r2SCAN+rVV10 with HSE06 band edges run on monolayer InSe on V(110) (remark: the sheet didn't stay whole; this method failed a lab check: a barrier's change between two contacts, against spectra) finished: Schottky barrier to the conduction band = 0.832 eV, Schottky barrier to the valence band = 1.58 eV
r2SCAN with HSE06 band edges run on TiSi2 on Ge(110) finished: Schottky barrier to the conduction band = 0.42 eV, Schottky barrier to the valence band = 0.24 eV
r2SCAN with HSE06 band edges run on YH2 on 6H-SiC(0001) (remark: this method failed its lab check) finished: Schottky barrier to the conduction band = 0.76 eV, Schottky barrier to the valence band = 2.15 eV
r2SCAN with HSE06 band edges run on tin/3C-SiC(001) contact (remark: this method failed its lab check) finished: Schottky barrier to the conduction band = 0.58 eV, Schottky barrier to the valence band = 1.65 eV